DFT results

r2SCAN+rVV10 predicts that the reaction Ru(chd)(CO)3 → Ru(chd)(CO)2* + CO* (Ru(chd)(CO)3 = tricarbonyl(1,3-cyclohexadiene)ruthenium) at a full inhibitor layer of acetic acid (bound by AcOH → C2H3O2* + ½ H2; 7.6 per nm²) on bare Ru(0001) slab (surface cell area 1.57 nm²) (remark: not checked against measurements; a surface atom is drawn up, over an unknown barrier; the inhibitors move aside, over an unknown barrier; the top may be a constrained point on the way into the layer) has an E_TS relative to the separated reactants of 3.84 eV and a change in transition-state energy due to the inhibitor (inhibited − uninhibited, most favorable site on each) of 7.90 eV.
HSE06-D3//r2SCAN+rVV10 predicts that CO2 adsorbed on Si(100)-(2×1), with one H on each dimer atom (coverage 0.85 per nm², intact) (remark: not checked against measurements; at best metastable, as a reacted form is lower in r2SCAN+rVV10) has an adsorption energy E_ads (negative = exothermic) of -0.19 eV.
DFT-r2SCAN gives a Ga atom (bonded to 4 O; 2.97 Å from the defect) at interstitial H (charge +1; as a hydroxyl; nearest metals Ga at 2.4 Å, Zn at 2.5 Å, Zn at 2.7 Å, Zn at 2.8 Å and Ga at 3.0 Å) in am-InGaZnO4 (remark: such values missed their lab check; a learned potential made the glass) a nuclear quadrupole coupling constant C_Q of ⁷¹Ga of 14.0 MHz and a η_Q of 0.50.
DFT-PBEsol predicts that Pd at the coincidence-site interface formed by joining Cu(111) to Ru(0001) (1 solute per 0.72 nm², 13:12 surface unit cell match, twist angle 16.1°, Ru strain -2.7% and -2.7%) (remark: not checked against measurements; an idealized interface, with no sites tried inside the Ru) has a segregation energy at the most stable site, relative to a substitutional site in bulk Cu (negative = favorable segregation) of 0.03 eV.
rev-vdW-DF2//r2SCAN+rVV10 predicts that AlCl3 on the bare NiO(100) surface (molecular adsorption, coverage 0.73 nm⁻²) (remark: not checked against measurements; no Hubbard U; counts from the monomer, though the vapour can be largely dimers) has an adsorption energy E_ads (negative = exothermic) of -2.72 eV.
DFT-HSE06 predicts that O-deficient site (V_O) with added F close to the a-HfO2/a-InGaZnO4 interface (6.3 Å deep in a-InGaZnO4, measured from interface 1) (remark: one site in one model; a nearby site is lower; a lower state of another sort isn't counted; a lower structure may be missing; not checked against measurements) has an E_b (positive if bound) vs. interstitial F 5.0 Å into amorphous InGaZnO4, E_F at the valence band maximum of amorphous InGaZnO4 of 1.91 eV and a binding energy (positive if bound) relative to interstitial F 5.0 Å into the amorphous InGaZnO4, Fermi level at mid-gap of amorphous InGaZnO4 of 1.91 eV.
r2SCAN ΔSCF on r2SCAN+rVV10 geometries predicts that an O atom (bonded to H and C; donating an H bond to O) of intact adsorbed acetic acid on dried amorphous SiO2, with strained, exposed Si and 1.4 free OH per nm² (coverage 0.69 per nm²) (remark: not checked against measurements; one small patch, and a learned potential made the glass; the surface is metastable, as it has a lower form; at best metastable, as a reacted form is lower) has an O 1s binding energy shift relative to O bonded to H and C in gas-phase AcOH of 0.21 eV, an initial-state part of the O 1s shift (relative to O bonded to H and C in gaseous AcOH) of 1.54 eV and a final-state (screening) part of the O 1s shift (relative to O bonded to H and C in gaseous AcOH) of -1.33 eV.
transition-state theory on ωB97M-V//r2SCAN+rVV10 gives the reaction O-H* + HfI4 → O-HfI3* + HI at a full inhibitor layer of bis(dimethylamino)dimethylsilane (bound by SiMe2(NMe2)2 + H* → SiC4H12N* + C2H7N; 1.7 per nm²), less one molecule per cell, on non-crystalline HfO2 with 6.7 surface OH groups per square nanometer (at a gas pressure of 10 Pa, in a 1.19 nm² simulation cell) (remark: not checked against measurements; from a constrained structure, not a true saddle; one patch of a glass that a learned potential made; other bonds change too; the top may be a constrained point on the way into the layer; with estimated vibrations) a log10(net TOF / s⁻¹) at 150 °C, without competing reactions of 4.0, a log10(net TOF / s⁻¹) at 250 °C, without competing reactions of 3.9 and a log10(net TOF / s⁻¹) at 350 °C, without competing reactions of 3.9.
ωB97X-D3(BJ) predicts that the gas-phase reaction MoO2Br2 + Si(OCH3)(OSiH3)3 → MoO2(OSi(OSiH3)3)Br + CH3Br (second reactant: a molecular model of a methoxy group; surface modeled: silica) has a length of the newly formed Mo–O bond in the first product of 1.86 Å, a MBO of the newly formed Mo–O bond in product 1 of 0.90, a Hirshfeld charge of Mo in the first product of 0.93 e, a length of the new carbon–bromine bond in the second reaction product of 1.93 Å, a Mayer bond order (MBO) of the newly formed C–Br bond in the second product of 1.00 and a Hirshfeld (stockholder) charge on the second product's C atom of -0.10 e.
r2SCAN on r2SCAN+rVV10 geometries predicts that a surface Ir atom (bonded to 9 Ir, and to O of the adsorbate; 1.2 Å below the adsorbate-free surface's top heavy atom) beside intact adsorbed Mo(CO)6 on 0.25 ML O(fcc)/Ir(111)-(2×2) (surface coverage 0.98 nm⁻²) (remark: partly dissociated, with a bond stretched by over 18%; at best metastable, as a reacted form is lower; a bond of the surface opens) has a net Bader charge of the iridium atom in the ground state of 0.10 e and a Bader charge on core-ionised Ir, counting the hole's positive charge of -0.06 e.
ωB97M-V/C-PCM//B3LYP-D4 gives the step Si(CH3)3(OSi(OH)3) + H2O → Si(OH)(CH3)3 + Si(OH)4 in aqueous medium (1 M undissociated species in pure water, implicit solvent only) (remark: checked against only a few measurements) a ΔG at 25 °C of 5.8 kJ/mol.
ωB97M-V//ωB97X-D3(BJ) predicts that gaseous ClF5 (name: chlorine pentafluoride) has an energy change of the cation on relaxation from the neutral geometry of -0.73 eV and an anion relaxation energy (E_relaxed − E_neutral geometry) of -2.68 eV.
ωB97X-D3(BJ) gives the gas-phase addition TS for MoO2I2 + SiH4 → MoH(O)(SiH3O)I2 (reaction path with 2S+1 = 1) a length of the breaking Si–H bond of 1.69 Å, a Mayer bond order of the breaking Si–H bond of 0.41, a d(Mo–H) of the forming bond of 1.78 Å, a MBO(Mo···H) for the bond being formed of 0.50, a d(Si–O) of the forming bond of 1.97 Å and a MBO(Si···O) for the bond being formed of 0.54.
r2SCAN+rVV10 predicts that cation-codoped polar orthorhombic Hf0.5Zr0.5O2 containing La (6.25% of cation sites) and P (6.25% of cation sites) (fully relaxed, single Hf14Zr14La2P2O64 SQS) (remark: the polar phase is strongly distorted; a more distorted form of the stress-free polar phase is lower) has a mean BEC of La of 4.30 e, a mean BEC of Hf of 5.20 e, a mean BEC of Zr of 5.31 e, a mean BEC of P of 4.25 e and a mean BEC of O of -2.57 e.
PBEsol ΔSCF on r2SCAN geometries gives interstitial Ta in α-Al2O3 (space group R-3c) (charge +3, atom: O with 2 Al at 1.80 to 1.82 Å and 1 Ta at 1.90 Å, 1.9 Å from the defect) (remark: such values missed their lab check) an O 1s core-level shift relative to the perfect crystal of 0.91 eV.
ωB97X-D3(BJ) gives gaseous NbFCl⁺ (triplet, cation of: chlorofluoroniobium) an ω_1 (harmonic, 3 modes in ascending order) of 94 cm^-1, an ω_2 (harmonic, 3 modes in ascending order) of 483 cm^-1 and an ω_3 (harmonic, 3 modes in ascending order) of 767 cm^-1.
detailed balance with unit sticking on rev-vdW-DF2 gives AlCl2F(ads) on RhAl(110) with Al/Rh termination (remark: this method missed its lab check on binding energies; some starts fell apart, so it may be short-lived) a log10(k_des/s⁻¹) at 200 °C of -3.9, a log10(k_des/s⁻¹) at 300 °C of -0.3 and a log10(k_des/s⁻¹) at 400 °C of 2.3.
DFT-HSE06 gives Y-doped wurtzite Ga0.75Sc0.25N with Y on 4.17% of cation sites (fully relaxed, single Ga34Sc12Y2N48 SQS) (remark: not checked against measurements) a low-frequency dielectric constant for E ⊥ c, clamped cell of 10.30 and a κ_33 (static, fixed strain) of 12.68.
ωB97M-V/C-PCM//B3LYP-D4 predicts that the Si–Cl bond-breaking reaction of Si(SiH3)3–Cl, a cluster model for Si following halogen-based etching, with OH⁻(aq) (3 additional explicit water molecules, 1 M etchant, direct pathway without adduct formation) (remark: this method missed its lab check) has a reactant-complex free energy at 25 °C, referenced to the free reactants of 42.9 kJ/mol and a G_rel of the product complex (25 °C, reference: infinitely separated reactants) of -82.6 kJ/mol.
r2SCAN ΔSCF on r2SCAN+rVV10 geometries gives an N atom (in C2CoNO3; bonded to O and Co, and to Ru of the surface) of reacted Co(CO)3(NO) (split into C2CoNO3 (on Al and Ru) and CO (on Ru)) on bare RuAl(110) (coverage 1.00 per nm²) (remark: its lab check passed, but had no case like this; other products may be lower) a N 1s binding energy (referenced to the Fermi level, calibrated to one measured line) of 399.97 eV.
ωB97M-V/SMD//B3LYP-D4 gives the second transition state in the aqueous cleavage of the Si-N bond of Si(NH2)F2-NH2 (a cluster model of silicon nitride) by OH⁻ (3 further explicit waters, etchant at 1 mol/L, associative path; at this point: H transfer) a Si-N WBO (bond to leaving group) of 0.57, an IAO-derived charge of the silicon center of 1.89 e and a net atomic charge of the leaving N from IAO population analysis of -0.86 e.
PBEsol + Landauer transport gives high-Σ asymmetric grain boundary in fcc Cu (Σ75, 52.2°, planes (3 -4 0)/(2 -11 10)) with interstitial H (MLIP stability rank 1/151 (rank 1 most stable), solute coverage 1.04 atoms/nm²) (remark: the same calculation in r2SCAN missed its lab check on pure metals' clean boundaries; may depend on the cell's size; may not be converged) an added area-specific resistance vs. the undoped boundary of 0.009 fΩ m², a RA of 0.204 fΩ m², a mean electron reflection probability of 19.2 % and a Landauer G/A of 0.9440 ×10¹⁵ S/m².
ωB97M-V//ωB97X-D3(BJ) gives the dissociation of gas-phase RuFCl3⁺ into RuCl3⁺ and F (remark: not checked against measurements) a ΔE_diss(0 K) of 2.84 eV.
ωB97X-D3(BJ) gives gaseous Pd(O2CH) (name: (formato)palladium) a zero point energy (ZPE) of 0.627 eV, an ω_min (harmonic) of 180 cm^-1 and a maximum harmonic vibrational wavenumber of 3062 cm^-1.
DFT-HSE06 predicts that interstitial hydrogen in amorphous Ga2O3 (180-atom supercell, sample 1, E_F at the CBM, referenced to ½H2) (remark: a learned potential made the glass; the activation energy is too high, to judge by measurements) has a sum of the lowest formation energy and the long-range migration barrier, charge +1 of 1.27 eV.
DFT-r2SCAN predicts that an O atom (bonded to 2 In and 1 Ga; 3.06 Å from the defect) at an O vacancy holding two H (charge +2; as one H on metal and a hydroxyl; the missing O was bonded to 2 In and 1 Ga; nearest metals In at 2.1 Å, In at 2.4 Å, Ga at 2.4 Å, Ga at 3.2 Å and Zn at 3.5 Å) in amorphous In-Ga-Zn oxide (In:Ga:Zn = 3:1:2) (remark: not checked against measurements; a learned potential made the glass; without the cell's charged background, about 0.2 eV higher per unit of positive charge; with the core hole its sign may differ) has an initial-state oxygen 1s core-electron binding energy minus its mean value in the film without defects of 0.42 eV and an O 1s binding energy shift without final-state effects, relative to the same atom in the absence of the defect of 0.34 eV.
DFT-HSE06 predicts that zinc hopping between interstitial positions in 4H-carborundum (space group P63mc) (path: the lowest for long-range travel within one plane, charge 0) (remark: not checked against measurements) has a migration energy of 0.99 eV.
LC-ωPBE-D3(BJ)/SMD//B3LYP-D4 predicts that the aqueous cleavage of the Si-N bond of Si(OH)3-NHSi(OH)3 (a cluster model of silicon nitride) by acid hydrolysis with H3O⁺ (3 further explicit waters, etchant at 1 mol/L, associative path) (remark: this method missed its lab check; the change with temperature is unreliable; ωB97M-V's Si-N barriers are far below those from measured etch rates) has a log10 of the per-bond transition state theory rate in s⁻¹ at 80 °C in 1 M etchant of 4.7 and a log10 of the per-bond transition state theory rate in s⁻¹ at 160 °C in 1 M etchant of 4.3.
RPBE on rescaled rev-vdW-DF2 geometries gives O in place of one Al atom 1.1 Å below the Al-terminated Al3Ta(110) surface (O relaxes off the site) (remark: the same calculation in rev-vdW-DF2 missed its lab check on pure metals; metastable, as a structure with a displaced host atom lies lower) a substitutional formation energy E_f (μ_O from gaseous H2O minus H2, μ_Al from bulk solid Al) of 1.35 eV and an E_seg (vs. equivalent site 4.0 Å deep, negative when this site is preferred) of -1.02 eV.
DFT-r2SCAN predicts that the N-for-O substitution in amorphous Ga-Zn oxide with 1 Ga to every 2 Zn (oxygen position formerly bound to one gallium (1.85 Å) and three zinc atoms (1.97, 2.02, 2.12 Å)) (remark: a learned potential made the glass; not checked against measurements, and a related check on crystals missed; the RPA puts such levels lower in energy; one site in one model) has a trap depth E_c − E_t (+/-) of 0.90 eV.
transition-state theory on optB88-vdW//r2SCAN+rVV10 (no better than guessing on published processes) predicts that the initial uptake of (1-ethyl-1,4-cyclohexadiene)(ethylbenzene)ruthenium after the inhibitor (dimethylamino)trimethylsilane (100 Pa; a layer with a one-molecule gap in each cell wherever it stays) on bare TiN(100) surface versus an amorphous SiO2 surface with 4.1 OH per nm² (partial pressure of the precursor: 10 Pa) (remark: r2SCAN+rVV10 missed its lab check on sticking probabilities; first steps on ideal surfaces, not a film's selectivity; one patch of a glass that a learned potential made; the limits are for a further step that takes 1 s or no time; the reference surface relaxed to a lower form; the slab has a lower form; this approach missed its lab check on selectivity; uptake on SiO2 is rough; uptake on TiN(100) may be too low) has a lower bound on log₁₀(r_TiN(100)/r_SiO2) at 150 °C of 0.6, a lower bound on log₁₀(r_TiN(100)/r_SiO2) at 250 °C of 0.7, an upper limit of the base-10 logarithm of the uptake rate on TiN(100) relative to SiO2 at 150 °C of 16.3 and an upper limit of the base-10 logarithm of the uptake rate on TiN(100) relative to SiO2 at 250 °C of 11.4.
r2SCAN+rVV10 predicts that CF4 adsorbed on bare rutile TiO2(110) (coverage 0.87 per nm², intact) (remark: not checked against measurements; depends on the slab's thickness) has an adsorption energy E_ads (negative = exothermic) of -0.43 eV.